We ran HSE06 on r2SCAN geometries on an O atom (bonded to 1 In and 2 Ga at 1.84 to 2.24 Å) in InGaZnO4 in the amorphous phase (defect-free, quenched sample 3) (remark: such values missed their lab check; a learned potential made the glass) and found that its ¹⁷O quadrupole coupling constant (C_Q) is 4.32 MHz.